{"formula": "AlCl2⁺ + OCH2CF3 dissociation channel of isolated AlCl2(OCH2CF3)⁺", "xc": "ωB97M-V//ωB97X-D3(BJ)", "remark": "not checked against measurements", "fragmentation energy at 0 K [eV]": 2.30}
{"formula": "NiAl", "sg": "Pm-3m", "case": "Ni on Al's site", "xc": "r²SCAN", "ΔV_rel, 216-site supercell [Å^3]": -3.0, "minimum interatomic distance between the defect atom and Ni [angstrom]": 2.50, "net atomic charge of the Ni defect atom from Bader analysis [e]": -0.22}